{"compound": "CaPbLu2O5", "space_group": "Cmcm", "method": "DD-r2SCANH with spin-orbit coupling", "DD-r2SCANH minimum direct gap minus fundamental gap [eV]": 0.00}
{"compound": "FeGe2As", "space_group": "I212121", "method": "DFT (r2SCAN)", "largest site-resolved magnetic moment [μ_B]": 3.06, "magnetisation μ_0M [T]": 0.00, "abs((N_↑ − N_↓)/(N_↑ + N_↓)) at E_F [%]": 0.0, "magnetic energy difference ΔE = E_other − E_FM (lowest-energy other order) [meV per magnetic atom]": -21}
{"compound": "Lu₃AuAl₅", "space_group": "P6̄2m, hexagonal", "method": "DFT (r2SCAN)", "formation enthalpy [eV atom⁻¹]": -0.62}
{"compound": "KLa₂CuS₆", "space_group": "C2/c, monoclinic", "method": "r2SCAN+rVV10", "average volume per atom [Å³ per atom]": 24.4}
{"compound": "K₂Al₂As₂O₇", "space_group": "Imm2, orthorhombic", "method": "r2SCAN+rVV10", "magnetic moment [μB per atom]": 0.00}
{"compound": "BaAl₂S₄", "space_group": "I4̄, tetragonal", "method": "r2SCAN+rVV10", "magnetic moment [μB per atom]": 0.00}
{"compound": "RuSb", "space_group": "Pnma", "method": "DFT (r2SCAN)", "calculated density [g/cm3]": 10.00, "energy relative to competing phases [meV atom⁻¹]": 65, "cohesive energy per atom [eV atom⁻¹]": 4.57, "DOS at E_F [per eV per atom]": 0.94}
{"compound": "EuAu₅", "space_group": "P6/mmm, hexagonal", "method": "DFT (r2SCAN)", "formation enthalpy [eV atom⁻¹]": -0.47}